compound & space group & system & method & remark & result \\
\hline
amorphous 5:1:6 indium-gallium-zinc oxide & - & O atom (bonded to 3 In and 1 Zn at 2.06 to 2.35 Å), pristine, quenched model 5 & r²SCAN with semicore states & such values missed their lab check; a learned potential made the glass & ¹⁷O quadrupole coupling C_Q (eQV_zz/h) 3.15 MHz \\
gaseous ClNO2 & - & name: nitryl chloride & G0W0@ωB97X-D3(BJ)//ωB97X-D3(BJ) & - & E_B of occupied level 1 (numbered from the HOMO, degenerate levels grouped) 12.3 eV; E_B of occupied level 2 (numbered from the HOMO, degenerate levels grouped) 12.9 eV; E_B of occupied level 3 (numbered from the HOMO, degenerate levels grouped) 13.1 eV; E_B of occupied level 4 (numbered from the HOMO, degenerate levels grouped) 13.3 eV; E_B of occupied level 5 (numbered from the HOMO, degenerate levels grouped) 14.0 eV; E_B of occupied level 6 (numbered from the HOMO, degenerate levels grouped) 19.1 eV \\
amorphous 3:1:1 indium-gallium-zinc oxide & - & Ga atom (bonded to 4 O; to 5 O without the defect; 2.12 Å from the defect) at an O vacancy (charge +2; the missing O was bonded to 2 In and 1 Ga; nearest metals Ga at 2.1 Å, In at 2.2 Å, In at 2.3 Å, In at 3.1 Å and Zn at 3.4 Å) & DFT-r2SCAN & not checked against measurements; a learned potential made the glass; without the cell's charged background, about 0.2 eV higher per unit of positive charge; with the core hole its sign may differ & Ga 1s BE shift (initial state only) vs. mean Ga BE of the defect-free film -0.05 eV; initial-state chemical shift of the Ga 1s XPS binding energy from the same atom's defect-free value 0.05 eV \\
cubic hafnium(III) nitride & Fm3̄m, No. 225 & Cd diffusing by the vacancy mechanism, Hf-site species + V_Hf pair, chemical-potential range cut off by elemental precipitation or spontaneous vacancies, stability against other compounds not imposed & PBEsol on r²SCAN geometries & the same calculation in r2SCAN missed its lab check; diffusion in real samples may be far faster & Q with thermal equilibrium vacancies (Hf-rich limit) 6.23 eV; Q with thermal equilibrium vacancies (N-rich limit) 4.33 eV \\
(0001) face of beta-Si₃N₄ bearing 6.0 NH₂ and 6.0 NH species per square nanometre & - & Fe atom (in C4FeO4; bonded to 4 C, and to N of the surface) of the adsorbed product of the step Fe(CO)5 → Fe(CO)4* + CO, surface coverage 0.67 nm⁻² & r²SCAN on r²SCAN+rVV10 geometries & the product may have lower forms & ground-state q_Bader(Fe) 0.80 e \\
the gas-phase protolysis TiCl2F2 + HF → TiClF3 + HCl & - & - & PW6B95-D3(BJ)//ωB97X-D3(BJ) & the same calculation in ωB97M-V missed its lab check on transition metals' reaction enthalpies & Δ_rH(298 K) -24.5 kJ mol⁻¹ \\
perovskite BaZrO3 with 1 Y for Zr and 1 Nb for Zr in 8 formula units & - & lowest arrangement found, stress-free, space group P4/m, pseudocubic axes a ≤ b ≤ c & r²SCAN+rVV10 & this method missed its lab check & a-axis soft-mode frequency 66 1/cm; frequency of the b-polarised soft phonon 66 1/cm; soft-mode frequency ω_s in the c direction 123 1/cm; soft-mode dielectric strength normalised to the sum over all polar phonons (E ∥ a) 0.75; soft-mode fraction of the ionic dielectric constant along b 0.75; proportion of the ionic dielectric response along c arising from the soft phonon 0.33 \\
hexagonal titanium carbosilicide & P6₃/mmc, No. 194 & Pt dopant on a C site & DFT-r2SCAN & - & Bader charge on Pt -1.30 e; magnetic moment on the Pt atom 0 Bohr magnetons; relaxation volume 12.2 Å^3; minimum Pt-Ti distance 2.41 Å; minimum Pt-C distance 2.45 Å; minimum Pt-Si distance 3.02 Å \\
aminated monoclinic HfO2(001), with 3.8 bridging NH2 and 3.8 bridging OH per nm², then modified (NH2 replaced by Br: 2.8 per nm²) & - & recoil ejection of Br from the surface, Br recoil perpendicular to and away from the surface, site 0.15 Å below the outermost atom, 2 Br–Hf surface bonds, cell area 1.06 nm², 0 K & RPBE on r²SCAN geometries & not checked against measurements & frozen-geometry removal energy E_rem of neutral Br 4.40 eV \\
gas-phase dissociation MnCp(CO)2(N2) → Mn(CO)2(N2) + Cp & - & - & ωB97M-V//ωB97X-D3(BJ) & not checked against measurements; the double hybrid and the other functionals disagree & bond dissociation energy at 0 K 4.25 eV \\
interfacial Co in the Cu(111)/Al₂O₃(0001) coincidence interface (alpha polymorph of Al₂O₃, O-terminated) & - & solute on the most open Cu site, one per 0.72 nm², 13:4 cell match, 13.9° rotation, Al₂O₃ strain -4.2% and -4.2% & DFT-r2SCAN & not checked against measurements; an idealized interface, with no sites tried inside the Al2O3; the host has moments that may be an artifact & E_seg relative to a substitutional site in bulk Cu (negative if bound) 0.00 eV \\
the aqueous cleavage of the Si-O bond of Si(OH)2-O in the ring Si(OH)2O(SiH2O) (a cluster model of strained SiO2) by H2F3⁻ & - & 3 further explicit waters, etchant at 1 mol/L, associative path & r²SCAN-D4/SMD//B3LYP-D4 & this method missed its lab check & Δ‡G at 25 °C (greatest increase from the reactants or any preceding local minimum) 18.3 kJ mol⁻¹; log10 of the per-bond transition state theory rate in s⁻¹ at 25 °C in 1 M etchant 9.6 \\
amorphous 2:1:3 indium-gallium-zinc oxide & - & O atom (neighbours In at 2.05 Å (which has 6 O), In at 2.07 Å (6 O), In at 2.29 Å (5 O), In at 2.50 Å (4 O); 3.19 Å from the defect) at an O vacancy holding one H (charge -1; as H on metal; the missing O was bonded to 2 In and 2 Zn; nearest metals In at 1.4 Å, In at 2.3 Å, Zn at 2.4 Å, Zn at 3.1 Å and Zn at 3.1 Å) & DFT-r2SCAN & such values missed their lab check; a learned potential made the glass; it may ionize in a larger cell; metals trap two of the electrons, and in HSE06 such forms are almost never as stable as charge +1 & ¹⁷O quadrupole coupling C_Q (eQV_zz/h) 3.79 MHz; quadrupolar asymmetry parameter η_Q 0.37 \\
2H-aluminium nitride & - & N vacancy defect complexed with a Ga dopant on an Al site, charge 0, spin 1/2, about C1 symmetry, nucleus: N with 4 Al at 1.88 to 1.90 Å, 4.79 Å from the atom with the most spin & DFT-HSE06 & - & N_p↑ − N_p↓ in the atom's PAW sphere 0.022 electrons \\
amorphous 4:2:3 indium-gallium-zinc oxide & - & In atom (neighbours O at 2.04, 2.10 and 2.12 Å; nearest metal Ga at 3.12 Å; 1.94 Å from the defect) with the most spin in its sphere at an O vacancy holding one H (charge 0; as H on metal; the missing O was bonded to 2 In and 2 Zn; nearest metals In at 1.9 Å, Zn at 2.2 Å, In at 2.3 Å, Zn at 2.3 Å and In at 3.3 Å) & LAK on r²SCAN geometries & not checked against measurements; a learned potential made the glass; the isotropic part lacks core polarization; this form is never the stable one in HSE06 & ¹¹⁵In Fermi contact hyperfine coupling 3594 MHz; principal hyperfine parameter A_ii of ¹¹⁵In (smallest in magnitude) 3499 MHz; principal value of A(¹¹⁵In) with the second-largest magnitude 3502 MHz; principal ¹¹⁵In hyperfine coupling constant of greatest magnitude 3780 MHz \\
transition structure for RuH(OH)Cl₂(CO)₂ formation from RuCl₂(CO)₂ and H₂O by gas-phase oxidative addition & - & singlet pathway & ωB97X-D3(BJ) & - & imaginary-mode wavenumber (magnitude) 945 1/cm; sum of Hirshfeld charges on the atoms of the first reactant 0.08 e \\
amorphous gallium-zinc oxide (1:1 Ga:Zn) & - & Zn atom (bonded to 4 O; 3.61 Å from the defect) at interstitial H (charge +1; as a hydroxyl; nearest metals Zn at 2.4 Å, Zn at 2.5 Å, Zn at 2.5 Å, Ga at 3.0 Å and Zn at 3.0 Å) & LAK on r²SCAN geometries & such values missed their lab check; a learned potential made the glass & C_Q (e²qQ/h) of ⁶⁷Zn 23.4 MHz \\
MgZnO2 (Pmc21) with W on 3.12% of the Mg sites (6.6×10²⁰ cm⁻³) & - & ordered alloy, periodic array of neutral dopants, at the undoped r2SCAN lattice, site symmetry m, no spin-orbit coupling & DFT-r2SCAN & the same calculation in HSE06 missed its lab check; another form is close in energy, and other methods may prefer it & conductivity effective mass along a for the undoped host with rigid bands filled to the same electron concentration 0.429 m0; optical mass for E ∥ b in the rigid-band model of the undoped crystal at matched electron density 0.448 m0; m_opt,∥c (undoped host, RBA, matched electron concentration) 0.439 m0 \\
fluorine transfer to the surface (MoF₄* → MoF₃* + F*) on Si-terminated Mo₃Si(110) with an initial Si adatom density of 17.7 nm⁻² & - & 1.35 nm² surface supercell & harmonic transition-state theory on r²SCAN+rVV10//rev-vdW-DF2 & the same calculation in rev-vdW-DF2 missed its lab check on clean surfaces' barriers; an adsorbed state may be short-lived; the surface itself rearranges; the search may have missed a lower arrangement of the layer; no saddle, as the path falls straight to the products & log10 of the backward rate constant in site⁻¹ s⁻¹ at 300 °C and unit coverages -0.2 \\
pristine Ir(111) slab & - & band of the Ir-H stretch of IrH bonded to 9 Ir (one mode per cell) at the reacting site before the step Et* + H* → C2H6 (earlier: C2H6 dissociates at a bond to H), 1.0 nm² supercell & r²SCAN+rVV10 & such values missed their lab check in r2SCAN+rVV10 & harmonic frequency 2198 1/cm; anharmonic frequency (Morse estimate) 2114 1/cm; harmonic freq. (deuterated, H → D) 1558 1/cm \\
molybdenum interstitial in amorphous ZrO₂ & - & total charge +5, E_F halfway between the band edges, sample mean over cells with the metal at each cell's lowest-energy site & DFT-r2SCAN & not checked against measurements; a learned potential made the glass & dissolution energy relative to bulk Mo -0.25 eV; solution energy relative to a free Mo atom -5.86 eV \\
Si(110) surface with each topmost Si atom bonded to one F atom & - & etch step (*Si)(*SiF)2SiF + F2(g) → (*Si)(*SiF)SiF2 + *SiF2 (F2 breaking the Si-Si chain bond), 1.25 nm² supercell & r²SCAN+rVV10 & the molecule's second half may instead land elsewhere or escape & minimum of the two new Si-F bond lengths in the product 1.60 Å; longer new Si-F bond, product-state length 1.60 Å \\
bare bixbyite In2O3(111) & - & Cl atom (in Cl2HSi; bonded to Si; Cl-Si 2.11 Å) of reacted SiHCl3 (split into Cl2HSi (on O) and Cl (on In)), coverage 0.56 per nm² & r²SCAN+rVV10 & other products may be lower & height z (z = 0 at the top heavy atom of the adsorbate-free surface) 1.6 Å \\
sapphire (aluminum(III) oxide) & - & Mn dopant on an Al site, μ_tot(q = +1) = 3 μB, μ_tot(q = 0) = 4 μB & DFT-r2SCAN & a lower electronic state was found; such values missed their lab check & spectral width of the emission at T = 0 K (e⁻ capture, initial q = +1) 0.81 eV; photoluminescence linewidth at 0 K for recombination of a valence-band hole with the defect in charge state 0 0.71 eV \\
gaseous Ge(NH2)2 & - & name: diamidogermanium & G0W0@ωB97X-D3(BJ)//ωB97X-D3(BJ) & - & E_B of occupied level 1 (numbered from the HOMO, degenerate levels grouped) 9.4 eV; E_B of occupied level 2 (numbered from the HOMO, degenerate levels grouped) 9.4 eV; E_B of occupied level 3 (numbered from the HOMO, degenerate levels grouped) 10.6 eV; E_B of occupied level 4 (numbered from the HOMO, degenerate levels grouped) 13.4 eV; E_B of occupied level 5 (numbered from the HOMO, degenerate levels grouped) 16.2 eV; E_B of occupied level 6 (numbered from the HOMO, degenerate levels grouped) 16.8 eV \\
cubic gallium monoarsenide & - & H in an interstitial position complexed with a N dopant on an As site, charge state 0, total spin 1/2, approximate point group C3v & PBEsol on HSE06 geometries & - & total spin-up minus spin-down population of the As atoms 0.30 electrons; total spin-up minus spin-down population of the Ga atoms 0.47 electrons; total spin-up minus spin-down population of the H atoms 0.17 electrons; total spin-up minus spin-down population of the N atoms 0.06 electrons \\
a-InGaZnO₄ with 6.9 surface OH sites per nm² & - & band of the Zr-O stretch of O bonded to two Zn and Zr (mixed with the symmetric Zn-O stretch of O bonded to two Zn and Zr; one mode per cell) at the reacting site after the step O-ZrCl3* + H2O → O-ZrCl2(OH)* + HCl (earlier: ZrCl4 binds at O-H and loses Cl as HCl), 1.2 nm² supercell & rev-vdW-DF2 & one small patch, and a learned potential made the glass; other bonds also changed, which the equation doesn't show; the product may have lower forms & average length of the stretching bonds 1.959 Å \\
cubic InAl₃As₄ & P4̄3m, No. 215 & Na dopant on an In site, ordered alloy, chemical potentials referenced to the elemental phases & DFT-HSE06 & not converged with the cell's size; not checked against measurements & ΔE_f(q = -1) with the Fermi energy at the VBM 3.16 eV \\
added fluorine atom in amorphous WN & - & mean of per-cell values, equilibrium occupation probability of 0.5 for the minimum-energy site, ideal gaseous F₂ & DFT-r2SCAN & not checked against measurements; a cell of the glass isn't fully settled; a most stable site has a host atom moved to another place, and a lower one may have been missed; a learned potential made the glass & log₁₀ P (gas pressure P in bar) at 25 °C -88.0; log₁₀ P (gas pressure P in bar) at 100 °C -68.5; log₁₀ P (gas pressure P in bar) at 400 °C -34.1 \\
amorphous ZrO₂ on an amorphous Al₂O₃ substrate & - & O vacancy (charge -1; spin moment 1 μB; 0.1 Å into the amorphous Al2O3 from the interface; nearest its centre are Al at 1.7 Å, Zr at 2.0 Å and Zr at 2.2 Å) in a stack & PBEsol on HSE06 geometries & atoms' shifts narrowly missed their lab check; one small model of the interface & defect-induced initial-state Al 2p CLS of a single atom at 1.7 Å from the centre of the defect -0.65 eV; defect-induced initial-state Zr 3d CLS of a single atom at 2.0 Å from the centre of the defect -0.72 eV; defect-induced initial-state Zr 3d CLS of a single atom at 2.2 Å from the centre of the defect -0.73 eV; defect-induced initial-state O 1s CLS of a single atom at 2.4 Å from the centre of the defect 0.02 eV; defect-induced initial-state O 1s CLS of a single atom at 2.8 Å from the centre of the defect -0.08 eV; defect-induced O 1s BE shift without final-state effects (one atom 3.0 Å from the defect center, 3rd highest signed value of the 3 site types there) -0.55 eV \\
4H-carborundum & P6₃mc, No. 186 & C vacancy defect complexed with a vanadium dopant on a Si site, 4H polytype, charge 0, spin 1/2, on the hexagonal site of C and the hexagonal site of Si, about Cs symmetry, nucleus: C with 3 Si at 1.86 to 1.89 Å and 1 V at 2.05 Å, 2.05 Å from the atom with the most spin, mean of 2 alike & DFT-HSE06 & - & A_iso(¹³C) -24.1 MHz; anisotropic ¹³C HFC A_aniso (A∥ = A_iso + 2A_aniso) -0.52 MHz; ∫(ρ↑ − ρ↓) dV over the atom's Voronoi cell -0.018 electrons; s-projected spin magnetization within the atom's PAW sphere -0.004 electrons; N_p↑ − N_p↓ in the atom's PAW sphere -0.021 electrons \\
the gas-phase dissociative ionization e⁻ + FeF(CO)3 → Fe(CO)3⁺ + F + 2 e⁻ & - & - & CCSD(T)//ωB97X-D3(BJ) & not checked against measurements; some of this molecule's thresholds have a large triples correction; a ground state's spin is unsure & thermodynamic energy threshold E_thr at 0 K 11.62 eV \\